Task: estimate the PBEsol result for LaYV2O8 (I-4m2) (pressure: 12 GPa).
Answer: computed band gap E_g 2.94 eV

Q: What does PBEsol give for MoPt2-type VNi2 (-2.4% biaxial strain parallel to (001), zero out-of-plane strain)?
A: The computed band gap E_g is 0.00 eV.

Task: estimate the SCAN+rVV10 result for Cs2LiYBr6 (Fm-3m).
Answer: computed band gap E_g 4.55 eV
In the lab, Cs2LiYBr6 (Fm-3m) shows a band gap of 5.7 eV.

Task: estimate the DD-RSH-CAM result for InGa2N3 (I-4m2) (+1.5% strain applied along the [001] axis) (remark: doubtful: the k-mesh, or the interpolation on it, may be too coarse).
Answer: computed band gap E_g 1.75 eV